First-principles data

Formula; System; Theory; Remark; Result
Pnma MoGe2(101)/P-4m2 InGaAs2(100) [zincblende (110)] interface; -; r2SCAN+rVV10; -; "shortest interatomic distance across the interface 2.46 angstrom; interfacial dipole shift 0.46 eV"
Fm-3m Al(111) contact to R-3m BaGeF6(11-20); -; r2SCAN+rVV10 with HSE06 band edges; this method failed a lab check: a barrier's change between two metals on one substrate; "ΦBn 1.78 eV; ΦBp 6.78 eV"
K on Ge(110); -; r²SCAN; -; interface energy 0.17 J m⁻²
LaPd3/GaP(110) contact; -; r2SCAN with HSE06 band edges; this method failed its lab check; "ΦBn 1.44 eV; ΦBp 0.80 eV"
single-layer HfSe2/Pt3Sn(111) interface; -; r2SCAN+rVV10; -; "rigid work of separation 0.839 J m⁻²; monolayer–substrate separation 2.612 angstrom; WF of the contact 5.254 eV; vacuum level shift on adding the 2D layer -0.354 eV"
R3m InSe(0001) on C2/m As2Te3(100); -; r2SCAN+rVV10; -; "work of separation W_sep 0.18 J m⁻²; shortest interatomic distance across the interface 3.53 angstrom; interfacial dipole shift 0.05 eV"
single-layer antimonene/Pt(111) interface; -; r2SCAN+rVV10; -; "rigid work of separation 1.996 J m⁻²; monolayer–substrate separation 2.287 angstrom; WF of the contact 5.819 eV; vacuum level shift on adding the 2D layer -1.276 eV"
Pnma LaFeO3(100)/R3m BaTiO3(11-20) interface; -; r2SCAN+rVV10; -; "work of separation W_sep 2.74 J m⁻²; shortest interatomic distance across the interface 2.00 angstrom; interfacial dipole shift 0.26 eV"
TiN(111)//GaN(10-10) interface, S on N site; 3.03×10¹⁴ per cm²; r²SCAN; "the contact is strongly strained; a lone dopant may differ; an idealized interface; this method failed its lab check on Si and Ge"; substitutional impurity energy on the nitrogen site in the bulk region of TiN, referenced to the principal interface site 2.04 eV
In/a-SiO2 interface; -; r2SCAN with HSE06 band edges; "a learned potential made the glass; doubtful"; ΦBp 5.394 eV
P6/mmm ThNi2(10-11)/R-3m Bi3Se4(0001) interface; -; r2SCAN+rVV10; -; "work of separation W_sep 2.22 J m⁻²; shortest interatomic distance across the interface 2.31 angstrom; contact potential difference Φ(film) − Φ(substrate) -1.34 eV"
R-3m PdCoO2(01-12)/F-43m BP(111)B interface; -; r2SCAN+rVV10; this method failed a lab check: work of separation; work of separation W_sep 2.56 J m⁻²
TiC/InGaAs2(110) contact; -; r2SCAN with HSE06 band edges; "this method failed a lab check: a barrier's change between two contacts on one III–V crystal; this method failed a lab check: a barrier's change between two nitrides or other such compounds on Si or Ge"; "ΦBn -0.18 eV; ΦBp 0.69 eV"
Au2Ga/AlGaAs2(001) contact; -; r2SCAN with HSE06 band edges; this method failed its lab check; "ΦBn 1.09 eV; ΦBp 0.65 eV"
P4/nbm BaAl2Te4(100)/P4/nmm NaMgAs(001) interface; -; r2SCAN+rVV10; -; "work of separation W_sep 0.19 J m⁻²; shortest interatomic distance across the interface 3.12 angstrom; interfacial dipole shift 0.51 eV"
junction between CaSnO3 and K0.5Ag0.5Ta0.25Nb0.75O3, coherently strained to (001)-oriented K0.5Ag0.5Ta0.25Nb0.75O3; -; a dielectric-dependent hybrid + SOC; this method failed a lab check: barrier for electrons; conduction band offset (second layer relative to the first layer) -1.143 eV
NiGa on CdZnTe2(001); -; r2SCAN with HSE06 band edges; "this method failed a lab check: a barrier's change between two contacts on one III–V crystal; this method failed a lab check: a barrier's change between two nitrides or other such compounds on Si or Ge"; "ΦBn 0.71 eV; ΦBp 0.77 eV"
CoSi2/InAlAs2(110) contact; -; r2SCAN with HSE06 band edges; "this method failed a lab check: a barrier's change between two contacts on one III–V crystal; this method failed a lab check: a barrier's change between two nitrides or other such compounds on Si or Ge"; "ΦBn 0.46 eV; ΦBp 0.90 eV"
P4/mmm MnGa(110) on P-3m1 CaMg2Sb2(0001); -; r2SCAN+rVV10; this method failed a lab check: work of separation; work of separation W_sep 1.14 J m⁻²
NbIr3 on Ga2AsP(001); -; r²SCAN; -; interface energy 0.86 J m⁻²
I4/mcm Ta2Si(101) on Pnma InSbS3(001); -; r2SCAN+rVV10; this method failed a lab check: work of separation; work of separation W_sep 2.22 J m⁻²
Pnma Ru2Si(010) on P42/mnm MoO2(100); -; r2SCAN+rVV10; -; "work of separation W_sep 2.17 J m⁻²; shortest interatomic distance across the interface 1.73 angstrom; contact potential difference Φ(film) − Φ(substrate) -1.41 eV"
P4/mmm TaRu(101) on Pm-3m RuAl(100); -; r2SCAN+rVV10; -; "work of separation W_sep 5.81 J m⁻²; shortest interatomic distance across the interface 2.44 angstrom; contact potential difference Φ(film) − Φ(substrate) 0.34 eV"
LaS/GaN(000-1) contact; -; r2SCAN with HSE06 band edges; this method failed its lab check; "ΦBn 1.36 eV; ΦBp 1.79 eV"